First-principles data

Cu2SnCl6 (space group R3) by rVV10 => energy of formation -0.89 eV/atom
GaAgOS (space group P21/c, monoclinic) by r²SCAN => energy of formation -1.02 eV/atom
HfPdAu2 (space group Pmmn) by r²SCAN+rVV10 => energy of formation -0.66 eV/atom
Sc2BaS3 (space group P-3m1, trigonal) by SevenNet-0 (machine-learned potential) => energy of formation -1.89 eV/atom
Zn4SeTe3 (space group Cm) by BEEF-vdW => energy of formation -0.52 eV/atom
Ca2PdPtO6 (space group P312) by GGA-PBEsol => energy of formation -1.59 eV/atom
Ga3Ir2La2 (space group C2/m, monoclinic) by GGA-PBEsol => energy of formation -0.71 eV/atom
Y2Ge2O7 (space group C2/m, monoclinic) by mBEEF => energy of formation -2.94 eV/atom
MoZrSi (space group Pnma, orthorhombic) by mBEEF (remark: doubtful: it includes the strain energy of another functional's geometry) => energy of formation -0.70 eV/atom
MgBaSi (space group Pnma, orthorhombic) by rSCAN => energy of formation -0.41 eV/atom
ScZr2Al3 (space group Imma) by HSE (remark: doubtful: it includes the strain energy of another functional's geometry) => energy of formation -0.49 eV/atom
SnSc6GeS4 (space group C2/m, monoclinic) by PET-OMat-S (machine-learned potential) => energy of formation -1.46 eV/atom
Ge2Bi2Se5 (space group Cm, monoclinic) by TM (remark: doubtful: it includes the strain energy of another functional's geometry) => energy of formation -0.26 eV/atom
Al3Cu3Pt4 (space group P3m1, trigonal) by HSE (remark: doubtful: it includes the strain energy of another functional's geometry) => energy of formation -0.63 eV/atom
KNaTc2Cl12 (space group R-3m) by SOGGA (remark: doubtful: it includes the strain energy of another functional's geometry) => energy of formation -0.89 eV/atom
Be2ZnHgS4 (space group Pm) by PBEsol+D3 => energy of formation -0.83 eV/atom